Relaxed structures from a DFT study of ScCp2Cl adsorbed on Al/Sc-terminated Al3Sc(111) precovered with 3.4 CH3CH(CH2)CH3 per nm²

They can include metastable forms and reference structures, such as a clean host or a free molecule. Learned potentials proposed many of the starting structures, and made any amorphous part.

A slab (Al84C28H63Sc28), relaxed in rev-vdW-DF2 with the first 56 atoms held:
203
Lattice="15.3199 0 0 -7.66 13.2674 0 0 0 25" pbc="T T F"
Sc 0 0 6
Al 7.66 0 6
Al 2.736 0.948 6
Al 10.396 0.948 6
Sc 5.471 1.895 6
Al 13.131 1.895 6
Al 0.547 2.843 6
Al 8.207 2.843 6
Al 3.283 3.791 6
Sc 10.943 3.791 6
Al -1.641 4.738 6
Al 6.019 4.738 6
Sc 1.094 5.686 6
Al 8.754 5.686 6
Al -3.83 6.634 6
Al 3.83 6.634 6
Al -1.094 7.581 6
Sc 6.566 7.581 6
Al 1.641 8.529 6
Al 9.301 8.529 6
Sc -3.283 9.477 6
Al 4.377 9.477 6
Al -0.547 10.424 6
Al 7.113 10.424 6
Al -5.471 11.372 6
Sc 2.189 11.372 6
Al -2.736 12.32 6
Al 4.924 12.32 6
Al 6.019 0.316 8.364
Al 13.678 0.316 8.364
Al 1.094 1.264 8.364
Sc 8.754 1.264 8.364
Al 3.83 2.211 8.364
Al 11.49 2.211 8.364
Sc -1.094 3.159 8.364
Al 6.566 3.159 8.364
Al 1.641 4.107 8.364
Al 9.301 4.107 8.364
Sc 4.377 5.054 8.364
Al 12.037 5.054 8.364
Al -0.547 6.002 8.364
Al 7.113 6.002 8.364
Al 2.189 6.95 8.364
Sc 9.848 6.95 8.364
Al -2.736 7.897 8.364
Al 4.924 7.897 8.364
Sc 0 8.845 8.364
Al 7.66 8.845 8.364
Al -4.924 9.793 8.364
Al 2.736 9.793 8.364
Al -2.189 10.74 8.364
Sc 5.471 10.74 8.364
Al 0.547 11.688 8.364
Al 8.207 11.688 8.364
Sc -4.377 12.636 8.364
Al 3.283 12.636 8.364
Al -0.564 1.552 10.719
Al 7.107 1.597 10.738
Al 4.907 3.447 10.719
Al 12.578 3.493 10.738
Al 10.379 5.342 10.719
Al 2.73 5.388 10.738
Al 0.53 7.238 10.719
Al 8.201 7.284 10.738
Al 6.002 9.133 10.719
Al -1.648 9.179 10.738
Al -3.847 11.028 10.719
Al 3.824 11.074 10.739
Al 1.625 12.924 10.72
Al -6.025 12.97 10.738
Al 4.319 0.578 10.807
Sc 12.01 0.661 10.758
Al 9.791 2.473 10.807
Sc 2.162 2.557 10.757
Al -0.058 4.369 10.807
Sc 7.633 4.452 10.758
Sc -2.216 6.348 10.758
Al 5.414 6.264 10.808
Al -4.435 8.159 10.807
Sc 3.256 8.243 10.758
Al 1.037 10.055 10.808
Sc 8.727 10.138 10.758
Sc -1.121 12.034 10.758
Al 6.508 11.95 10.807
Al 7.831 0.014 13.077
Al 2.647 0.921 13.126
Sc 5.487 1.783 13.1
Al 13.302 1.91 13.076
Al 8.119 2.816 13.127
Sc 10.958 3.679 13.1
Al 3.454 3.804 13.077
Al -1.731 4.712 13.127
Sc 1.109 5.574 13.1
Al 8.925 5.7 13.077
Al 3.741 6.607 13.127
Sc 6.581 7.469 13.1
Al -0.924 7.595 13.077
Al 9.212 8.502 13.126
Sc -3.268 9.365 13.099
Al 4.548 9.49 13.077
Al -0.636 10.398 13.127
Sc 2.204 11.26 13.1
Al -5.301 11.387 13.076
Al 4.836 12.293 13.126
Sc 7.675 13.156 13.1
Al 10.408 0.862 13.39
Al 0.559 2.758 13.389
Al 6.03 4.653 13.389
Al 11.502 6.549 13.39
Al 1.653 8.444 13.389
Al 7.125 10.339 13.39
Al -2.724 12.234 13.389
C 5.204 0.104 15.159
H 5.478 1.193 15.182
C 10.678 1.997 15.161
H 10.944 3.089 15.183
C 0.827 3.895 15.159
H 1.097 4.985 15.182
C 6.301 5.787 15.16
H 6.574 6.877 15.183
C -3.552 7.687 15.159
H -3.284 8.778 15.181
C 1.923 9.579 15.16
H 2.198 10.668 15.183
C 7.395 11.474 15.16
H 7.662 12.565 15.182
H 12.438 0.761 15.533
H 2.576 2.644 15.536
H 8.048 4.534 15.534
H -1.8 6.441 15.538
H 3.664 8.317 15.535
H 9.152 10.236 15.533
H -0.714 12.11 15.536
H 4.188 0.093 15.595
H 9.663 1.98 15.6
H -0.189 3.881 15.596
H 5.285 5.776 15.597
H 10.752 7.672 15.595
H 0.907 9.569 15.596
H 6.379 11.458 15.599
C 11.658 1.284 16.128
C 1.802 3.177 16.13
C 7.274 5.066 16.129
C -2.576 6.972 16.131
C 2.895 8.856 16.13
C 8.373 10.759 16.129
C -1.483 12.65 16.13
H 0.494 1.438 16.314
H 5.965 3.328 16.308
H 11.44 5.229 16.313
H 1.576 7.126 16.318
H 7.078 9.009 16.302
H -2.803 10.92 16.322
H 2.706 12.799 16.302
H 7.504 1.087 16.433
H 3.118 4.888 16.441
H 8.594 6.774 16.445
H -1.266 8.687 16.444
H 4.223 10.559 16.436
H 12.96 3.004 16.45
H -5.643 12.478 16.451
C 10.918 0.23 16.951
C 6.923 0.366 17.032
C 1.053 2.135 16.959
C 12.385 2.272 17.041
C 6.524 4.023 16.955
C 2.539 4.163 17.036
C -3.324 5.928 16.959
C 8.013 6.049 17.038
C 2.14 7.821 16.961
C -1.843 7.96 17.038
C 7.631 9.707 16.951
C 3.641 9.838 17.034
C -2.238 11.616 16.964
C -6.219 11.747 17.042
H 10.189 0.712 17.624
H 1.746 1.545 17.578
H 0.328 2.628 17.629
H 7.217 3.431 17.572
H 5.8 4.515 17.626
H -2.629 5.34 17.579
H 11.27 6.419 17.628
H 2.831 7.227 17.58
H 1.42 8.319 17.631
H 8.329 9.119 17.567
H 6.902 10.191 17.623
H -1.548 11.024 17.584
H -2.958 12.116 17.633
H 3.957 12.91 17.566
H 6.216 0.935 17.658
H 13.087 1.747 17.71
H 11.666 2.828 17.665
H 3.239 3.636 17.705
H 1.826 4.726 17.661
H 8.711 5.519 17.706
H 7.3 6.613 17.663
H -1.143 7.435 17.709
H -2.559 8.522 17.661
H 4.339 9.306 17.701
H 2.933 10.407 17.659
H -5.518 11.221 17.711
H -6.938 12.304 17.665
H -0.038 13.103 17.699

A slab (Al84C28H63Sc28), relaxed in rev-vdW-DF2 with the first 56 atoms held:
203
Lattice="15.3199 0 0 -7.66 13.2674 0 0 0 25" pbc="T T F"
Sc 0 0 6
Al 7.66 0 6
Al 2.736 0.948 6
Al 10.396 0.948 6
Sc 5.471 1.895 6
Al 13.131 1.895 6
Al 0.547 2.843 6
Al 8.207 2.843 6
Al 3.283 3.791 6
Sc 10.943 3.791 6
Al -1.641 4.738 6
Al 6.019 4.738 6
Sc 1.094 5.686 6
Al 8.754 5.686 6
Al -3.83 6.634 6
Al 3.83 6.634 6
Al -1.094 7.581 6
Sc 6.566 7.581 6
Al 1.641 8.529 6
Al 9.301 8.529 6
Sc -3.283 9.477 6
Al 4.377 9.477 6
Al -0.547 10.424 6
Al 7.113 10.424 6
Al -5.471 11.372 6
Sc 2.189 11.372 6
Al -2.736 12.32 6
Al 4.924 12.32 6
Al 6.019 0.316 8.364
Al 13.678 0.316 8.364
Al 1.094 1.264 8.364
Sc 8.754 1.264 8.364
Al 3.83 2.211 8.364
Al 11.49 2.211 8.364
Sc -1.094 3.159 8.364
Al 6.566 3.159 8.364
Al 1.641 4.107 8.364
Al 9.301 4.107 8.364
Sc 4.377 5.054 8.364
Al 12.037 5.054 8.364
Al -0.547 6.002 8.364
Al 7.113 6.002 8.364
Al 2.189 6.95 8.364
Sc 9.848 6.95 8.364
Al -2.736 7.897 8.364
Al 4.924 7.897 8.364
Sc 0 8.845 8.364
Al 7.66 8.845 8.364
Al -4.924 9.793 8.364
Al 2.736 9.793 8.364
Al -2.189 10.74 8.364
Sc 5.471 10.74 8.364
Al 0.547 11.688 8.364
Al 8.207 11.688 8.364
Sc -4.377 12.636 8.364
Al 3.283 12.636 8.364
Al -0.564 1.555 10.717
Al 7.112 1.6 10.741
Al 4.91 3.446 10.715
Al 12.585 3.496 10.742
Sc 7.635 4.453 10.749
Al 10.382 5.339 10.71
Al 2.733 5.395 10.748
Al 0.529 7.237 10.723
Al 8.198 7.289 10.738
Al 6 9.132 10.717
Al -1.648 9.182 10.743
Al -3.846 11.03 10.719
Al 3.822 11.079 10.743
Al 1.625 12.926 10.723
Al -6.026 12.974 10.733
Al 4.321 0.581 10.804
Sc 12.013 0.665 10.76
Al 9.791 2.473 10.81
Sc 2.163 2.562 10.756
Al -0.057 4.371 10.816
Sc -2.218 6.348 10.759
Al 5.41 6.263 10.817
Al -4.439 8.16 10.809
Sc 3.253 8.245 10.76
Al 1.035 10.057 10.811
Sc 8.726 10.143 10.752
Sc -1.12 12.037 10.761
Al 6.505 11.952 10.806
Al 7.835 0.02 13.091
Al 2.658 0.92 13.11
Sc 5.493 1.79 13.096
Al 13.312 1.912 13.086
Al 8.129 2.833 13.139
Sc 10.963 3.686 13.092
Al 3.463 3.811 13.079
Sc 1.11 5.581 13.109
Al 8.933 5.696 13.056
Sc 6.575 7.48 13.1
Al -0.927 7.589 13.082
Al 9.216 8.518 13.129
Sc -3.278 9.37 13.098
Al 4.55 9.487 13.076
Al -0.631 10.399 13.138
Sc 2.198 11.268 13.102
Al -5.296 11.378 13.074
Al 4.846 12.298 13.14
Sc 7.676 13.16 13.087
Al -1.722 4.725 13.154
Al 3.75 6.627 13.169
Al 10.422 0.868 13.404
Al 0.585 2.753 13.408
Al 6.059 4.663 13.374
Al 11.516 6.552 13.397
Al 1.661 8.453 13.401
Al 7.138 10.351 13.388
Al -2.718 12.236 13.397
C 6.439 5.774 15.143
C 7.562 11.466 15.142
H 7.894 12.542 15.135
C 5.173 0.113 15.164
H 5.431 1.206 15.171
C 10.656 2.037 15.16
H 10.823 3.148 15.161
C 0.798 3.886 15.184
H 0.848 5.01 15.181
H 6.511 6.895 15.178
C -3.511 7.673 15.169
H -3.248 8.766 15.174
C 2.055 9.562 15.164
H 2.376 10.64 15.161
H 7.442 5.443 15.481
H 2.972 9.055 15.531
H 8.48 10.951 15.496
H 4.15 0.099 15.584
H 12.55 1.051 15.609
H 9.642 1.955 15.595
H -0.204 3.711 15.624
H -2.594 7.21 15.586
H 9.69 7.569 15.642
H -0.663 12.28 15.631
H 2.845 3.347 15.695
H 4.409 5.306 15.764
H 0.001 9.766 15.835
H 6.014 9.268 15.924
H 5.529 11.711 15.853
H 1.44 1.277 15.97
H 0.567 7.322 15.955
H 5.84 3.253 16.05
H 10.685 5.316 16.099
C 11.673 1.443 16.167
C 1.86 3.413 16.203
C 5.409 5.383 16.235
C 10.655 7.497 16.186
H -2.63 10.823 16.169
C -1.53 12.706 16.18
H 3.032 12.767 16.225
C 0.974 9.45 16.264
C 6.501 11.367 16.26
H 12.689 3.33 16.586
H 7.259 1.24 16.679
C 6.329 9.93 16.746
C 1.528 2.033 16.768
C 5.761 4.023 16.834
C 0.827 8.016 16.771
H -4.785 9.6 16.762
C 11.039 0.277 16.924
C 10.711 6.122 16.85
H 4.954 7.405 16.915
C -2.245 11.558 16.893
H 2.315 5.41 16.965
H 14.562 0.071 17.114
C 12.193 2.511 17.134
H 1.31 11.439 17.11
C 6.684 0.449 17.188
H 1.772 7.67 17.222
C -4.66 8.613 17.236
H 7.277 9.536 17.151
H 0.57 2.063 17.315
C 1.988 4.429 17.343
C 5.317 6.452 17.328
H 6.734 4.066 17.354
H 11.64 6.006 17.434
C 1.305 10.387 17.431
C 6.878 12.284 17.429
H 10.167 0.624 17.505
H 2.308 1.695 17.47
H 9.858 5.977 17.532
H 0.039 7.948 17.538
H 5.567 9.871 17.54
H -3.104 11.94 17.472
H 5.001 3.695 17.56
H -1.573 11.033 17.587
H 4.091 13.081 17.623
H 5.864 0.932 17.747
H 11.363 2.947 17.715
H 12.919 2.084 17.844
H 1.015 4.568 17.845
H 6.306 6.634 17.783
H -3.709 8.624 17.796
H 2.302 10.154 17.842
H 7.877 12.025 17.818
H -0.311 13.226 17.917
H 9.84 8.477 17.961
H 2.714 4.093 18.101
H 4.626 6.142 18.128
H 0.573 10.283 18.249
H 6.16 12.191 18.26

A slab (Al84C28H63Sc28), relaxed in rev-vdW-DF2 with the first 56 atoms held:
203
Lattice="15.3199 0 0 -7.66 13.2674 0 0 0 25" pbc="T T F"
Sc 0 0 6
Al 7.66 0 6
Al 2.736 0.948 6
Al 10.396 0.948 6
Sc 5.471 1.895 6
Al 13.131 1.895 6
Al 0.547 2.843 6
Al 8.207 2.843 6
Al 3.283 3.791 6
Sc 10.943 3.791 6
Al -1.641 4.738 6
Al 6.019 4.738 6
Sc 1.094 5.686 6
Al 8.754 5.686 6
Al -3.83 6.634 6
Al 3.83 6.634 6
Al -1.094 7.581 6
Sc 6.566 7.581 6
Al 1.641 8.529 6
Al 9.301 8.529 6
Sc -3.283 9.477 6
Al 4.377 9.477 6
Al -0.547 10.424 6
Al 7.113 10.424 6
Al -5.471 11.372 6
Sc 2.189 11.372 6
Al -2.736 12.32 6
Al 4.924 12.32 6
Al 6.019 0.316 8.364
Al 13.678 0.316 8.364
Al 1.094 1.264 8.364
Sc 8.754 1.264 8.364
Al 3.83 2.211 8.364
Al 11.49 2.211 8.364
Sc -1.094 3.159 8.364
Al 6.566 3.159 8.364
Al 1.641 4.107 8.364
Al 9.301 4.107 8.364
Sc 4.377 5.054 8.364
Al 12.037 5.054 8.364
Al -0.547 6.002 8.364
Al 7.113 6.002 8.364
Al 2.189 6.95 8.364
Sc 9.848 6.95 8.364
Al -2.736 7.897 8.364
Al 4.924 7.897 8.364
Sc 0 8.845 8.364
Al 7.66 8.845 8.364
Al -4.924 9.793 8.364
Al 2.736 9.793 8.364
Al -2.189 10.74 8.364
Sc 5.471 10.74 8.364
Al 0.547 11.688 8.364
Al 8.207 11.688 8.364
Sc -4.377 12.636 8.364
Al 3.283 12.636 8.364
Al -0.526 1.575 10.737
Al 7.093 1.561 10.72
Al 4.947 3.474 10.736
Al 12.569 3.453 10.726
Al 2.712 5.354 10.715
Al 10.42 5.363 10.733
Al 8.182 7.247 10.709
Al 0.567 7.266 10.738
Al -1.659 9.142 10.722
Al 6.04 9.158 10.732
Al 3.807 11.04 10.72
Al -3.808 11.05 10.736
Al -6.038 12.932 10.722
Al 1.664 12.951 10.745
Al 4.335 0.571 10.803
Sc 12.072 0.612 10.764
Sc 2.225 2.509 10.76
Al 9.806 2.465 10.807
Al -0.041 4.363 10.805
Sc 7.694 4.402 10.752
Sc -2.152 6.299 10.759
Al 5.426 6.253 10.806
Al -4.419 8.149 10.804
Sc 3.318 8.195 10.76
Al 1.054 10.052 10.807
Sc 8.791 10.087 10.758
Al 6.522 11.939 10.81
Sc -1.057 11.986 10.761
Sc 15.213 0 13.098
Al 7.651 0.177 13.092
Sc 5.364 1.902 13.093
Al 13.12 2.068 13.1
Al 0.533 2.754 13.123
Sc 10.839 3.787 13.092
Al 3.283 3.976 13.07
Al 6.015 4.662 13.139
Sc 0.986 5.691 13.096
Al 8.737 5.86 13.054
Al 11.475 6.551 13.127
Sc 6.458 7.583 13.086
Al -1.109 7.76 13.091
Al 1.625 8.447 13.128
Sc -3.395 9.474 13.094
Al 4.376 9.654 13.072
Al 7.11 10.333 13.134
Sc 2.082 11.373 13.104
Al -5.49 11.546 13.086
Al -2.758 12.241 13.117
Al 10.387 0.868 13.159
Al 2.654 0.958 13.4
Al 8.123 2.869 13.39
Al -1.724 4.746 13.393
Al 3.745 6.653 13.405
Al 9.216 8.536 13.392
Al -0.641 10.443 13.406
Al 4.842 12.325 13.399
C 9.16 3.436 15.149
C 3.755 1.388 15.161
H 4.841 1.673 15.172
H 10.244 3.733 15.16
C -0.62 5.16 15.16
H 0.404 5.623 15.171
C 4.863 7.069 15.16
H 5.957 7.326 15.158
C -5.077 9.044 15.164
H -4.042 9.484 15.164
C 0.437 10.807 15.19
H 1.509 11.151 15.192
C 5.977 12.703 15.154
H 7.011 13.143 15.171
H 2.472 3.119 15.504
H 8.646 4.363 15.475
H 3.726 8.889 15.549
H -5.689 9.89 15.539
H 3.779 0.383 15.623
H 12.107 0.917 15.649
H -0.446 4.152 15.582
H 4.87 6.063 15.623
H -2.046 6.745 15.617
H 0.512 9.783 15.605
H 6.136 11.684 15.551
H -0.581 12.651 15.741
H 10.714 7.029 15.817
H 9.261 1.39 15.87
H 8.222 7.233 15.913
H -2.256 10.783 15.935
H 6.867 2.095 16
C 3.019 2.365 16.112
C 4.176 8.057 16.133
C 12.806 0.243 16.188
H 12.24 4.508 16.153
C -1.468 5.975 16.171
H 2.342 6.881 16.203
C -0.29 11.696 16.227
H 1.307 1.03 16.306
C 9.011 2.39 16.28
C 10.263 7.945 16.252
H 4.709 3.716 16.402
H 3.696 11.893 16.419
H -1.068 1.854 16.458
H 5.959 9.243 16.553
H 0.059 7.449 16.674
C 8.857 7.594 16.738
C 7.577 2.355 16.801
C -1.557 11.023 16.752
C 1.985 1.614 16.948
C -2.462 5.058 16.881
C 3.048 7.365 16.896
C 3.991 3.138 17.007
C 4.317 12.555 17.045
C 13.696 1.123 17.067
H 11.027 2.655 17.082
H -3.147 8.557 17.12
C 5.186 8.68 17.101
H 1.507 12.616 17.059
H 7.285 3.343 17.195
C -0.585 6.712 17.18
H 8.367 8.479 17.178
H -1.305 10.084 17.272
C 9.983 2.684 17.427
C -4.187 8.386 17.434
C 0.642 12.028 17.396
H 1.373 2.307 17.546
H -1.928 4.315 17.497
H -3.136 5.627 17.539
H 8.894 6.806 17.508
H 2.483 8.083 17.511
H -2.085 11.676 17.466
H 14.43 0.509 17.615
H 2.484 0.913 17.639
H 7.463 1.618 17.61
H 4.565 2.448 17.648
H 3.455 6.586 17.564
H 3.449 3.841 17.66
H 0.068 6.004 17.719
H 5.689 7.897 17.693
H 4.981 11.917 17.652
H 3.655 13.105 17.731
H 13.098 1.679 17.807
H 9.794 3.687 17.847
H 4.689 9.371 17.8
H -1.195 7.247 17.926
H -4.569 9.329 17.862
H 1.022 11.101 17.86
H 9.87 1.95 18.241
H -4.186 7.63 18.235
H 0.117 12.603 18.175

A slab (Al84C28H63Sc28), relaxed in rev-vdW-DF2 with the first 56 atoms held:
203
Lattice="15.3199 0 0 -7.66 13.2674 0 0 0 25" pbc="T T F"
Sc 0 0 6
Al 7.66 0 6
Al 2.736 0.948 6
Al 10.396 0.948 6
Sc 5.471 1.895 6
Al 13.131 1.895 6
Al 0.547 2.843 6
Al 8.207 2.843 6
Al 3.283 3.791 6
Sc 10.943 3.791 6
Al -1.641 4.738 6
Al 6.019 4.738 6
Sc 1.094 5.686 6
Al 8.754 5.686 6
Al -3.83 6.634 6
Al 3.83 6.634 6
Al -1.094 7.581 6
Sc 6.566 7.581 6
Al 1.641 8.529 6
Al 9.301 8.529 6
Sc -3.283 9.477 6
Al 4.377 9.477 6
Al -0.547 10.424 6
Al 7.113 10.424 6
Al -5.471 11.372 6
Sc 2.189 11.372 6
Al -2.736 12.32 6
Al 4.924 12.32 6
Al 6.019 0.316 8.364
Al 13.678 0.316 8.364
Al 1.094 1.264 8.364
Sc 8.754 1.264 8.364
Al 3.83 2.211 8.364
Al 11.49 2.211 8.364
Sc -1.094 3.159 8.364
Al 6.566 3.159 8.364
Al 1.641 4.107 8.364
Al 9.301 4.107 8.364
Sc 4.377 5.054 8.364
Al 12.037 5.054 8.364
Al -0.547 6.002 8.364
Al 7.113 6.002 8.364
Al 2.189 6.95 8.364
Sc 9.848 6.95 8.364
Al -2.736 7.897 8.364
Al 4.924 7.897 8.364
Sc 0 8.845 8.364
Al 7.66 8.845 8.364
Al -4.924 9.793 8.364
Al 2.736 9.793 8.364
Al -2.189 10.74 8.364
Sc 5.471 10.74 8.364
Al 0.547 11.688 8.364
Al 8.207 11.688 8.364
Sc -4.377 12.636 8.364
Al 3.283 12.636 8.364
Al -0.526 1.571 10.728
Al 7.092 1.562 10.721
Al 4.949 3.472 10.735
Al 12.567 3.454 10.721
Al 2.712 5.356 10.71
Al 10.421 5.365 10.734
Al 8.185 7.249 10.714
Al 0.569 7.267 10.737
Al -1.656 9.142 10.724
Al 6.043 9.161 10.74
Al 3.809 11.039 10.723
Al -3.806 11.052 10.739
Al -6.034 12.93 10.72
Al 1.665 12.951 10.744
Al 4.338 0.573 10.805
Sc 12.072 0.611 10.759
Sc 2.225 2.51 10.758
Al 9.806 2.462 10.809
Al -0.041 4.362 10.8
Sc 7.696 4.404 10.754
Sc -2.149 6.3 10.76
Al 5.427 6.255 10.81
Al -4.417 8.15 10.805
Sc 3.321 8.196 10.761
Al 1.055 10.053 10.806
Sc 8.792 10.088 10.762
Al 6.523 11.938 10.805
Sc -1.057 11.986 10.762
Al 7.651 0.179 13.09
Sc 5.361 1.903 13.102
Al 13.111 2.067 13.085
Al 0.523 2.751 13.098
Sc 10.841 3.785 13.09
Al 3.286 3.981 13.061
Al 6.017 4.657 13.134
Sc 0.988 5.691 13.091
Al 8.745 5.863 13.064
Al 11.482 6.55 13.129
Sc 6.465 7.581 13.092
Al -1.107 7.764 13.101
Al 1.626 8.454 13.124
Sc -3.392 9.477 13.095
Al 4.374 9.656 13.09
Sc 2.084 11.375 13.105
Al -5.493 11.55 13.094
Al -2.759 12.249 13.127
Sc 7.554 13.261 13.083
Al 10.396 0.871 13.161
Al 7.113 10.343 13.153
Al 2.645 0.962 13.405
Al 8.124 2.868 13.387
Al -1.719 4.741 13.391
Al 3.747 6.662 13.408
Al 9.222 8.541 13.404
Al -0.641 10.454 13.421
Al 4.845 12.344 13.401
C 9.182 3.397 15.145
H -4.035 9.583 15.149
C 5.94 12.874 15.144
H 6.996 13.259 15.14
C 3.706 1.42 15.178
H 4.797 1.69 15.188
H 10.265 3.696 15.157
C -0.602 5.126 15.158
H 0.415 5.604 15.171
C 4.887 6.995 15.169
H 5.998 7.171 15.151
C -5.035 9.067 15.161
C 0.466 10.807 15.193
H 1.571 11.021 15.18
H 13.034 0.483 15.519
H 2.551 3.242 15.486
H 8.67 4.314 15.5
H -0.414 4.112 15.559
H 4.839 5.971 15.592
H 0.444 9.786 15.623
H -5.692 9.871 15.554
H 3.713 0.423 15.662
H -2.013 6.707 15.666
H 4.166 8.963 15.75
H 6.041 10.784 15.736
H -0.338 12.755 15.739
H 9.144 1.311 15.757
H 10.851 7.064 15.776
H 2.233 7.384 15.938
H 8.353 7.216 15.985
H -2.209 11.085 15.971
H 1.117 1.293 16.143
H 6.857 2.27 16.116
C 2.983 2.427 16.106
H 12.225 4.479 16.108
C 9.034 2.306 16.235
C -1.451 5.908 16.194
C 4.316 7.97 16.222
C 10.393 7.963 16.238
H 3.725 11.597 16.184
C -0.147 11.778 16.229
C 5.895 11.768 16.227
H 4.749 3.631 16.554
H 8.012 11.895 16.748
C 1.825 1.757 16.848
H 11.131 2.3 16.845
H 0.085 7.346 16.774
C 2.966 7.494 16.753
C 9.024 7.567 16.786
C -1.476 11.257 16.776
C 7.649 2.377 16.874
C -2.462 4.976 16.859
C 4.533 11.758 16.916
H -2.995 8.627 17.013
H 6.248 8.599 17.023
H 1.756 12.499 17.03
C 3.954 3.087 17.09
H 3.066 6.512 17.249
C -0.567 6.592 17.241
C 7.028 11.94 17.244
C 10.133 2.424 17.296
H 8.544 8.429 17.278
H -1.324 10.301 17.306
H 7.501 3.351 17.372
H -1.942 4.188 17.432
C 5.311 8.141 17.375
C -4.013 8.425 17.378
C 0.835 12.013 17.383
H 4.346 12.725 17.415
H 2.2 0.968 17.522
H 1.269 2.49 17.455
H 9.116 6.759 17.53
H 2.555 8.206 17.486
H -1.916 11.973 17.488
H 7.511 1.586 17.626
H -3.119 5.523 17.552
H 4.436 2.33 17.732
H 3.429 3.804 17.741
H 0.077 5.854 17.75
H 4.468 10.965 17.675
H 10.102 3.413 17.784
H 5.558 7.161 17.817
H -4.4 9.355 17.83
H 1.115 11.052 17.849
H 6.951 12.915 17.755
H -1.176 7.097 18.007
H 6.995 11.15 18.012
H 10.014 1.656 18.077
H -3.949 7.666 18.174
H 4.896 8.775 18.173
H 0.389 12.648 18.164
